PBEsol on r2SCAN+rVV10 geometries gives a freestanding ZrO2 membrane with (011) faces and 8 cation layers, derived from the polar oIII polymorph (Pca2_1) (polar axis: c, adsorbates: none) (remark: not checked against measurements) a bulk energy difference ΔE, parent phase minus monoclinic (P21/c) phase of 52.3 meV per cation.
one-shot HSE06 on r2SCAN+rVV10 orbitals and geometries gives a vacuum-separated HfO2 (110) slab containing 2 cation planes and constructed from the tetragonal structure (space group P42/nmc) (indexing cell: 3.6 × 3.6 × 5.2 Å, in-plane lattice: relaxed, reference area: as cut, surfaces: bare) (remark: not checked against measurements) a bulk energy difference ΔE, parent phase minus monoclinic (P21/c) phase of 155.5 meV per cation.